Compound & Symmetry & Method & Computed electronic band gap [eV] \\
\hline
AuCoCuSn & Pmmm, orthorhombic & OFR2 & 0.0 \\